* Zr3PtS4Se4 (P3m1): r²SCAN+D3(BJ) (remark: doubtful: the cell and its end members may not have kept one structure) alloy formation enthalpy from the P3m1 parent compounds PtSSe and ZrSSe 81.41 meV atom⁻¹
* PtZrS2Se2 (#6): rVV10 (remark: doubtful: the cell and its end members may not have kept one structure) alloy formation enthalpy from the P3m1 parent compounds PtSSe and ZrSSe 66.07 meV atom⁻¹